Simulation summary

Within PBE0-D3(BJ)//ωB97X-D3(BJ), the dissociative (e,2e) ionization of gas-phase RuH(CO)$_{2}$ to CO⁺ and neutral RuH(CO) (remark: not checked against measurements) is found to have a thermochemical threshold E$_{th}$(0 K) of 15.76 eV.
Within DFT (PBEsol), the C interstitial ($\mathrm{C_{i}}$) in Ni$_{3}$Si (space group Pm$\bar{3}$m) (remark: not checked against measurements) is found to have a ΔE$_{f}$ relative to the most stable C site (Ni-rich limit set by E$_{f}$ = 0 for a native defect) of 0.00 eV, a ΔE$_{f}$ relative to the most stable C site (Si-rich limit set by E$_{f}$ = 0 for a native defect) of 0.00 eV and an E$_{f}$ − E$_{f}$,min for C sites at mid-range chemical potentials of 0.00 eV.
Within detailed balance with unit sticking on optB88-vdW//rev-vdW-DF2, CH$_{3}$I adsorbed on Si-terminated t-MoSi$_{2}$(112) (remark: the same calculation in rev-vdW-DF2 missed its lab check on binding energies) is found to have a log10 k$_{des}$(200 °C) in s⁻¹ of 9.4, a log10 k$_{des}$(300 °C) in s⁻¹ of 10.2 and a log10 k$_{des}$(400 °C) in s⁻¹ of 10.8.
gaseous Co(SiCl3)(CO) (name: carbonyl(trichlorosilyl)cobalt) was studied in ωB97M-V without VV10//ωB97X-D3(BJ) (remark: not checked against measurements), where its average static electronic dipole polarizability equals 16.8 Å³.
The non-dissociated screw dislocation in ZnSe (space group F$\bar{4}$3m) (Burgers vector 1/2⟨110⟩, line along ⟨110⟩, lowest core structure found, dipole array with cores 20 Å apart) was studied in dielectric-dependent r2SCAN hybrid on r2SCAN geometries (remark: the same calculation in HSE06 missed its lab check), where its highest occupied level relative to the bulk VBM (bulk band gap 2.83 eV) equals 0.13 eV and its lowest unoccupied level relative to the bulk VBM (bulk band gap 2.83 eV) equals 2.71 eV.
Within ωB97M-V//ωB97X-D3(BJ), the gas-phase dissociative electron attachment e⁻ + EtNH2 → NH2CH2CH2⁻ + H (parent molecule: ethylamine) (remark: not checked against measurements) is found to have a thermochemical threshold E$_{th}$(0 K) of 4.05 eV.
Within scalar-relativistic CCSD(T), the isolated neutral Sc–Zn diatomic system (lowest electronic state found, relative to the separate atoms) (remark: not checked against measurements) is found to have a V(r = 0.2 Å) of 11555.5 eV, a V(r = 0.25 Å) of 7032.8 eV, a V(r = 0.3 Å) of 4529.8 eV, a V(r = 0.35 Å) of 3082.0 eV, a V(r = 0.4 Å) of 2196.6 eV and a V(r = 0.45 Å) of 1600.0 eV.
Within DFT (r2SCAN), halite-type Al$_{0.67}$Sc$_{0.33}$N with lutetium replacing 16.7% of the host cations (stress-free, one quasi-random Al24Sc16Lu8N48 cell) (remark: the same calculation in r2SCAN+rVV10 missed its lab check) is found to have a total energy difference with respect to the wurtzite phase of 99.4 meV per formula unit.
a Pca2_1 ZrO$_{2}$ (100) slab in vacuum (6 cation layers) (polar axis c, 1×2 cell, bare, doped with 1 Ge for Zr per 51 Å² cell, dopants in the second cation layer) was studied in r2SCAN+rVV10 (remark: not checked against measurements; includes the doped film's leaving its phase; the k-mesh can miss a band edge), where its ionisation energy I for the face near the dopant sites equals 7.58 eV, its ionization energy I of the face farther from the dopants equals 7.63 eV, its electron affinity χ on the dopant side equals 3.65 eV, its E$_{EA}$ at the face opposite the dopant side equals 3.69 eV and its calculated band gap (counting any surface states) equals 3.94 eV.
Within HSE06 (partly with r2SCAN force constants) + T-matrix and Boltzmann transport, a vanadium-for-Al substitution in wurtzite AlN (space group P6$_{3}$mc) (neutral, 2 unpaired electrons, 1e20 defects/cm³) (remark: the same calculation in r2SCAN missed its lab check; leaves out scattering by the defect's spin or reorientation) is found to have a mean inverse phonon lifetime at 2 THz from the defect mass difference alone of 0.10 ns⁻¹, a mean inverse phonon lifetime at 3 THz from the defect mass difference alone of 0.59 ns⁻¹, a mean inverse phonon lifetime at 4 THz from the defect mass difference alone of 2.4 ns⁻¹, a mean inverse phonon lifetime at 6 THz from the defect mass difference alone of 32 ns⁻¹, a mean inverse phonon lifetime at 8 THz from the defect mass difference alone of 46 ns⁻¹ and a mean inverse phonon lifetime at 12 THz from the defect mass difference alone of 36 ns⁻¹.
Within PBE0-D3(BJ)//ωB97X-D3(BJ), the gas-phase dissociative electron attachment e⁻ + SeOF3 → SeOF2 + F⁻ (remark: not checked against measurements) is found to have a thermochemical threshold E$_{th}$(0 K) of -2.28 eV.
Within LAK on r2SCAN geometries, an O atom (bonded to 3 Ga at 1.85 to 1.92 Å) in amorphous oxide with a metal composition of In:Ga:Zn = 1:4:1 (defect-free, quenched sample 1) (remark: such values missed their lab check; a learned potential made the glass) is found to have a C_Q(¹⁷O) of 5.38 MHz.